a-Al2O3 with an OH site density of 7.2 sites/nm², reaction [C4H4N]* + MoCl5 → Cl* + [C4H4N]MoCl4 at a full inhibitor layer of pyrrole (bound by pyrrole + OH* → C4H4N* + H2O; 2.7 per nm²), less one molecule per cell,, 1.11 nm² periodic slab, gas held at 10 Pa; transition-state theory on HSE06-D3(BJ)//r²SCAN+rVV10 (remark: not checked against measurements; from a constrained structure, not a true saddle; in the adsorbed product the ligand only bridges to the surface; one patch of a glass that a learned potential made; the slab has a lower form; with estimated vibrations); log10 k_r (reverse reaction, k_r in s⁻¹) at 400 °C 11.3
amorphous SiO2 with 4.1 OH per nm², reaction AlMe2(OiPr) → AlC4H10O* + CH3* (AlMe2(OiPr) = isopropoxodimethylaluminium), 1.45 nm² cell, gas at 10 Pa; transition-state theory on optB88-vdW//r²SCAN+rVV10 (remark: r2SCAN+rVV10 missed its lab check on sticking probabilities; one patch of a glass that a learned potential made; the adsorbed and transition states count from slightly different forms of the surface; the slab has a lower form; with estimated vibrations); log10 of the net rate per site in s⁻¹ at 150 °C, ignoring competing reactions -32.0; log10 of the net rate per site in s⁻¹ at 250 °C, ignoring competing reactions -23.4; log10 of the net rate per site in s⁻¹ at 350 °C, ignoring competing reactions -18.7; log10 of the net rate per site in s⁻¹ at 450 °C, ignoring competing reactions -16.5
SiH3Cl surface species on tetragonal MoSi2(110) with Mo and Si in the outermost layer; RPBE//rev-vdW-DF2 (remark: the same calculation in rev-vdW-DF2 missed its lab check); ΔE_ads (negative for stable adsorption) -0.71 eV; E_form (ref. SiH4(g), HCl(g), H2(g)) -1.39 eV
C₅H₅N on bare W(110), associative (non-dissociative) adsorption at 0.88 nm⁻²; r²SCAN+rVV10 (remark: this method missed its lab check); binding energy to the surface (negative if bound) -3.34 eV